Simulation summary

With r2SCAN meta-GGA, we obtain for Al-doped Cu Σ5 (210)[001] symmetric tilt grain boundary (fcc) (substitutional at the most open Cu site, one solute per 0.86 nm²) (remark: this method missed its lab check) a solute segregation energy, referenced to a substitutional site in bulk Cu (negative values favour segregation) of -0.16 eV.